Computed values

YCo₅ (P6/mmm); DFT (PBEsol); magnetic moment: 1.1 Bohr magnetons per atom [expt.: saturation moment per atom 1.37 μB (CaCu5 type, 1.4 K)]